Computed values

crystal	space group	case	functional	remark	result
NbO	Pm3̄m, #221	Rh-on-Nb substitution, 8.33% Rh	DFT (LDA)	-	density of states within about 0.4 eV of the Fermi level 0.490 states/eV per atom; net spin moment of the cell 0.000 μB; largest spin moment on one atom 0.000 μB
Cu₂GeP₂SiZr₂	P4̄m2, #115	neutral P-on-Ge antisite, 32-atom cell, from the pure elements	PET-OMAD-S (machine-learned potential)	-	formation energy -0.58 eV
Pt₅Ti	Cmmm, #65	-	DFT-PBEsol	-	density of states within about 0.2 eV of the Fermi level 0.811 states/eV per atom; shear modulus (Hill average) 105.2 GPa; Young's modulus (Hill average) 279.3 GPa; Poisson's ratio (Hill average) 0.328; longitudinal speed of sound in a polycrystal 4.644 km/s; transverse speed of sound in a polycrystal 2.351 km/s
Ta₅W₄Zn	-	(101) film, about 13 Å thick ({510} on the underlying cubic axes), with V for the outermost Ta	DFT-r2SCAN	-	density of states within about 0.2 eV of the Fermi level 0.631 states/eV per atom; spin polarisation near the Fermi level 12.19 %; largest spin moment on one atom 2.323 μB
MnSb₂Te₄	P1̄, #2	-	GAM	not the ground state	calculated gap between filled and empty levels 0.155 eV
Ca₃O₇Sn₂	Cmc2₁, #36	N-on-O substitution (next to 2 Ca and 2 Sn), 1 in 14	rSCAN	doubtful: it includes the strain energy of another functional's geometry	substitution energy 5.13 eV
In2Ga2Te3S	Fmm2	-	DFT-r2SCAN	-	volume 29.4 Å³/atom
Cu₂HgSe₂SnTe₂	C2, #5	In-on-Sn substitution, 16.7% In	DFT-PBEsol	-	density of states within about 0.4 eV of the Fermi level 0.261 states/eV per atom
GeMg₄Rh₅	P4/mmm, #123	-	r2SCAN+D3(BJ)-ATM+SOC	-	calculated band gap 0.00 eV
TiPt3Si6	P3m1	neutral Pt vacancy (site 1 of 3), 30-atom cell, from the pure elements	MS1	doubtful: it includes the strain energy of another functional's geometry	formation energy 2.40 eV
Li₂N₂Ti(112̄0) surface	P3̄m1, #164	4.6 Å film	rev-vdW-DF2	doubtful: it includes the strain energy of another functional's geometry	surface energy 2.15 J/m2
AsNi₅Ti	P4/mmm, #123	neutral Ti vacancy, 28-atom cell	N12	-	density of states within about 0.4 eV of the Fermi level 0.416 states/eV per atom
CHfTi₂(1 0 0) surface	Cmmm, #65	9.2 Å film	PET-MAD-S 1.6 (machine-learned potential)	-	surface energy 2.10 J/m2
3R-AgAlO₂	-	As-on-Ag substitution, 1 in 7	DFT-r2SCAN	doubtful: differences from other cells or methods may come from unequal k-meshes, smearings or other settings	largest spin moment on one atom 0.410 μB
Ba₂OSb₂Sr₂	I4/mmm, #139	Si-on-Sb substitution, 1 in 10	PET-OMAD-S (machine-learned potential)	-	substitution energy 2.44 eV
Li6NCl3	P-3m1	(11-20) surface, 5.4 Å film	DFT-HSE06	-	surface energy 0.41 J/m2